First-principles data

At the ωB97X-D3(BJ) level, gaseous ScF3⁻ (doublet, anion of: scandium trifluoride) shows a scandium–fluorine distance (centre to ligand) of 1.905 angstrom, a F-Sc-F bond angle (min.) of 113 degrees and a max. bond angle F-Sc-F of 114 degrees.